{"formula": "tetragonal CdClF", "sg": "No. 129", "xc": "r2SCAN meta-GGA", "mass per unit volume [g cm⁻³]": 5.36, "formation energy with respect to competing phases [meV atom⁻¹]": 76, "cohesive energy per atom [eV atom⁻¹]": 2.94}
{"formula": "SrAg2", "sg": "Fd-3m", "xc": "DFT (PBE)", "mass per unit volume [g cm⁻³]": 6.71, "formation energy with respect to competing phases [meV atom⁻¹]": 86, "cohesive energy per atom [eV atom⁻¹]": 2.45, "density of states at the Fermi level [per eV per atom]": 0.67}
{"formula": "rhombohedral RuIr2B2", "sg": "No. 160", "xc": "DFT (PBE)", "mass per unit volume [g cm⁻³]": 14.86, "formation energy with respect to competing phases [meV atom⁻¹]": 13, "cohesive energy per atom [eV atom⁻¹]": 6.99, "density of states at the Fermi level [per eV per atom]": 0.60}
{"formula": "rhombohedral TaWC2", "sg": "No. 166", "xc": "r²SCAN+rVV10", "mass per unit volume [g cm⁻³]": 15.13, "formation energy with respect to competing phases [meV atom⁻¹]": 230, "cohesive energy per atom [eV atom⁻¹]": 8.27, "density of states at the Fermi level [per eV per atom]": 0.37}
{"formula": "monoclinic Gd2HfTaN4", "sg": "No. 10", "xc": "DFT (PBE)", "mass per unit volume [g cm⁻³]": 11.75, "formation energy with respect to competing phases [meV atom⁻¹]": 21, "cohesive energy per atom [eV atom⁻¹]": 6.88, "density of states at the Fermi level [per eV per atom]": 0.33}
{"formula": "tetragonal CrFeNi2", "sg": "No. 131", "xc": "r2SCAN meta-GGA", "mass per unit volume [g cm⁻³]": 8.20, "cohesive energy per atom [eV atom⁻¹]": 4.36, "density of states at the Fermi level [per eV per atom]": 0.805}
{"formula": "triclinic O4N3H9S2", "sg": "No. 1", "xc": "r²SCAN+D4", "mass per unit volume [g cm⁻³]": 1.69, "formation energy with respect to competing phases [meV atom⁻¹]": 148}
{"formula": "rhombohedral BeSiF6", "sg": "No. 148", "xc": "r2SCAN meta-GGA", "mass per unit volume [g cm⁻³]": 3.43, "formation energy with respect to competing phases [meV atom⁻¹]": 101, "cohesive energy per atom [eV atom⁻¹]": 5.04}
{"formula": "hexagonal caesium copper trichloride (CsCuCl3)", "sg": "No. 178", "xc": "r²SCAN+rVV10", "mass per unit volume [g cm⁻³]": 3.80, "cohesive energy per atom [eV atom⁻¹]": 3.25}
{"formula": "trigonal Cs8Fe2O3Se4", "sg": "No. 164", "xc": "r²SCAN+rVV10", "mass per unit volume [g cm⁻³]": 4.52, "formation energy with respect to competing phases [meV atom⁻¹]": 16, "cohesive energy per atom [eV atom⁻¹]": 3.53}
{"formula": "rhombohedral Ac3BiTe6", "sg": "No. 167", "xc": "r²SCAN+rVV10", "mass per unit volume [g cm⁻³]": 7.57, "formation energy with respect to competing phases [meV atom⁻¹]": 88, "cohesive energy per atom [eV atom⁻¹]": 4.34}
{"formula": "ScPt2Al", "sg": "Cmcm", "xc": "DFT (PBE)", "mass per unit volume [g cm⁻³]": 11.79, "formation energy with respect to competing phases [meV atom⁻¹]": 22, "cohesive energy per atom [eV atom⁻¹]": 5.76, "density of states at the Fermi level [per eV per atom]": 0.51}
{"formula": "tetragonal CaMnC", "sg": "No. 134", "xc": "r2SCAN meta-GGA", "mass per unit volume [g cm⁻³]": 3.39, "formation energy with respect to competing phases [meV atom⁻¹]": 203, "cohesive energy per atom [eV atom⁻¹]": 4.26, "density of states at the Fermi level [per eV per atom]": 0.37}
{"formula": "BaFeGaSe4", "sg": "P1", "xc": "r²SCAN+rVV10", "mass per unit volume [g cm⁻³]": 4.89, "cohesive energy per atom [eV atom⁻¹]": 4.12}
{"formula": "CsRbBr2", "sg": "R-3m", "xc": "DFT (PBE)", "mass per unit volume [g cm⁻³]": 3.36, "formation energy with respect to competing phases [meV atom⁻¹]": 3, "cohesive energy per atom [eV atom⁻¹]": 2.85}
{"formula": "monoclinic K3Si2F11", "sg": "No. 12", "xc": "r²SCAN+rVV10", "mass per unit volume [g cm⁻³]": 2.91, "formation energy with respect to competing phases [meV atom⁻¹]": 23, "cohesive energy per atom [eV atom⁻¹]": 4.82}
{"formula": "cubic Cs3InCl6", "sg": "No. 225", "xc": "r2SCAN meta-GGA", "mass per unit volume [g cm⁻³]": 3.18, "cohesive energy per atom [eV atom⁻¹]": 3.18}
{"formula": "orthorhombic lithium beryllium phosphate (LiBePO4)", "sg": "No. 33", "xc": "r2SCAN meta-GGA", "mass per unit volume [g cm⁻³]": 2.65, "formation energy with respect to competing phases [meV atom⁻¹]": 13, "cohesive energy per atom [eV atom⁻¹]": 5.56}
{"formula": "orthorhombic Pb3IF5", "sg": "No. 31", "xc": "DFT (PBE)", "mass per unit volume [g cm⁻³]": 7.51, "formation energy with respect to competing phases [meV atom⁻¹]": 49, "cohesive energy per atom [eV atom⁻¹]": 3.81}
{"formula": "CaGaGe", "sg": "P63/mmc", "xc": "r2SCAN meta-GGA", "mass per unit volume [g cm⁻³]": 4.56, "formation energy with respect to competing phases [meV atom⁻¹]": -38, "cohesive energy per atom [eV atom⁻¹]": 3.55, "density of states at the Fermi level [per eV per atom]": 0.24}
{"formula": "Cs2Hg3Te2O10", "sg": "P-1", "xc": "r2SCAN meta-GGA", "mass per unit volume [g cm⁻³]": 6.36, "cohesive energy per atom [eV atom⁻¹]": 3.11}
{"formula": "Mo3SeBr7", "sg": "P3m1", "xc": "r²SCAN+U+rVV10", "mass per unit volume [g cm⁻³]": 5.01, "formation energy with respect to competing phases [meV atom⁻¹]": 10}
{"formula": "rock-salt neodymium monobismuthide", "xc": "r²SCAN+rVV10", "mass per unit volume [g cm⁻³]": 8.64, "formation energy with respect to competing phases [meV atom⁻¹]": -247, "density of states at the Fermi level [per eV per atom]": 0.12}
{"formula": "orthorhombic YUB8", "sg": "No. 65", "xc": "r2SCAN meta-GGA", "mass per unit volume [g cm⁻³]": 6.78, "formation energy with respect to competing phases [meV atom⁻¹]": 11, "cohesive energy per atom [eV atom⁻¹]": 6.51, "density of states at the Fermi level [per eV per atom]": 0.19}
{"formula": "tetragonal BaV2P2", "sg": "No. 139", "xc": "DFT (PBEsol)", "mass per unit volume [g cm⁻³]": 5.27, "density of states at the Fermi level [per eV per atom]": 0.63}
{"formula": "monoclinic LiSbO2", "sg": "No. 15", "xc": "r²SCAN+rVV10", "mass per unit volume [g cm⁻³]": 4.89, "cohesive energy per atom [eV atom⁻¹]": 4.25}
{"formula": "tetragonal Mg2Zr7Pt", "sg": "No. 99", "xc": "r2SCAN meta-GGA", "mass per unit volume [g cm⁻³]": 6.68, "cohesive energy per atom [eV atom⁻¹]": 5.08, "density of states at the Fermi level [per eV per atom]": 1.012}
{"formula": "tetragonal Li2OsF5", "sg": "No. 97", "xc": "r2SCAN meta-GGA", "mass per unit volume [g cm⁻³]": 4.31, "formation energy with respect to competing phases [meV atom⁻¹]": 162, "cohesive energy per atom [eV atom⁻¹]": 4.33}
{"formula": "rhombohedral ZrVF6", "sg": "No. 148", "xc": "r²SCAN+U", "mass per unit volume [g cm⁻³]": 3.15}
{"formula": "monoclinic Bi2Br3F3", "sg": "No. 4", "case": "spin polarization neglected", "xc": "DFT (PBE)", "mass per unit volume [g cm⁻³]": 5.36, "cohesive energy per atom [eV atom⁻¹]": 3.11}
{"formula": "orthorhombic CaScMoO4", "sg": "No. 74", "xc": "r²SCAN+U", "mass per unit volume [g cm⁻³]": 4.32, "formation energy with respect to competing phases [meV atom⁻¹]": 16}
{"formula": "AgNiF3", "sg": "Pnma", "xc": "r²SCAN+U", "mass per unit volume [g cm⁻³]": 6.11, "formation energy with respect to competing phases [meV atom⁻¹]": -8}